{"compound": "(110)-oriented Ta2WAl surface", "space_group": "P4/mmm, tetragonal", "system": "d_slab = 9.4 Å", "method": "HSE06 hybrid DFT", "work function [eV]": 5.04}